1. NiSi$_{3}$P$_{4}$ (space group I-42m), mobile holes (h⁺): r2SCAN+SOC (remark: The undoped crystal's own electrons and holes change the coefficient by 10 μV/K or more up to 10¹⁹ per cm³ at 600 K and up to 10²⁰ at 900 K, and the second set's often at heavier doping and lower temperature too. Those values hang on the gap, and on giving electrons and holes the same relaxation time. r2SCAN usually makes a gap too narrow. HSE06 gives these bands a gap of 0.90 eV) thermopower at 900 K for a doping level of 1e+18 cm⁻³ 25 μV/K, thermopower at 900 K for a doping level of 1e+19 cm⁻³ 141 μV/K, thermopower at 900 K for a doping level of 1e+20 cm⁻³ 307 μV/K, thermopower at 900 K for a doping level of 1e+21 cm⁻³ 159 μV/K
2. Ba$_{4}$Sn$_{3}$O$_{10}$ (space group I4/mmm), at T = 600 K: r2SCAN lattice thermal conductivity along the a axis 3.2 W/mK, lattice contribution to the b-axis thermal conductivity 3.2 W/mK, lattice thermal conductivity along the c axis 1.8 W/mK
3. MnGa$_{2}$O$_{4}$ (manganese gallium oxide) (space group I-4), at T = 300 K: r2SCAN+U frequency at 50% cumulative lattice thermal conductivity for 100 nm grains 80 cm⁻¹, frequency at 90% cumulative lattice thermal conductivity for 100 nm grains 173 cm⁻¹
4. L12 Ni$_{3}$Pt (space group Pm-3m): r2SCAN size of the spin moment per nickel atom with spin-orbit interaction included 0.89 μB, size of the spin moment per platinum atom with spin-orbit interaction included 0.36 μB, total spin magnetic moment with spin-orbit coupling 2.82 μB per formula unit
5. C$_{16}$H$_{12}$CoN$_{8}$ (space group P-1): r2SCAN+rVV10 (remark: without LO-TO splitting) highest optical phonon frequency at Γ 3515 cm⁻¹
6. Cs$_{2}$RuO$_{4}$ (cesium ruthenate(VI)) (space group Pnma): r2SCAN averaged Cs self-IFC 32 N/m, averaged Ru self-IFC 671 N/m, averaged O self-IFC 200 N/m
7. Y$_{2}$Ti$_{4}$O$_{11}$ (space group C2/c): r2SCAN hole–LO-phonon Fröhlich coupling α$_{h}$ 5.07, stabilisation energy of the hole polaron 420 meV, mean longitudinal optical phonon energy 77 meV
8. 2H-silver gallate, conduction electrons: r2SCAN+SOC (remark: The undoped crystal's own electrons and holes change the coefficient by 10 μV/K or more up to 10¹⁸ per cm³ at 900 K, and the second set's often at heavier doping and lower temperature too. Those values hang on the gap, and on giving electrons and holes the same relaxation time. r2SCAN usually makes a gap too narrow. HSE06 gives these bands a gap of 2.05 eV) thermopower at 900 K for a doping level of 1e+18 cm⁻³ -496 μV/K, thermopower at 900 K for a doping level of 1e+19 cm⁻³ -316 μV/K, thermopower at 900 K for a doping level of 1e+20 cm⁻³ -139 μV/K
9. ThRh$_{2}$ (space group P6$_{3}$/mmc): HSE06+SOC intrinsic Seebeck coefficient along the a axis at room temperature 7 μV/K, intrinsic Seebeck coefficient along the a axis at 600 K 18 μV/K, intrinsic Seebeck coefficient along the a axis at 900 K 20 μV/K, Seebeck coefficient along c at zero doping and T = 300 K -17 μV/K, Seebeck coefficient along c at zero doping and T = 600 K -17 μV/K, Seebeck coefficient along c at zero doping and T = 900 K -10 μV/K
10. β-cobalt tetraborate, at T = 600 K: r2SCAN+U median mean free path of heat-carrying phonons 29 nm, median group velocity v$_{g}$ of the heat carriers 5.3 km/s, κ-weighted median phonon relaxation time 5.1 ps
11. Cu$_{2}$InAlTe$_{4}$ (space group I-4), conduction electrons: r2SCAN+SOC (remark: The undoped crystal's own electrons and holes change the coefficient by 10 μV/K or more up to 10¹⁸ per cm³ at 900 K, and the second set's often at heavier doping and lower temperature too. Those values hang on the gap, and on giving electrons and holes the same relaxation time. r2SCAN usually makes a gap too narrow. HSE06 gives these bands a gap of 1.34 eV) thermopower at 900 K for a doping level of 1e+18 cm⁻³ -503 μV/K, thermopower at 900 K for a doping level of 1e+19 cm⁻³ -393 μV/K, thermopower at 900 K for a doping level of 1e+20 cm⁻³ -216 μV/K, thermopower at 900 K for a doping level of 1e+21 cm⁻³ -89 μV/K
12. BeCdSn$_{2}$P$_{4}$ (space group I-4), conduction electrons: r2SCAN+SOC thermopower at room temperature for a doping level of 1e+18 cm⁻³ -410 μV/K, thermopower at room temperature for a doping level of 1e+19 cm⁻³ -220 μV/K, thermopower at room temperature for a doping level of 1e+20 cm⁻³ -79 μV/K, thermopower at room temperature for a doping level of 1e+21 cm⁻³ -51 μV/K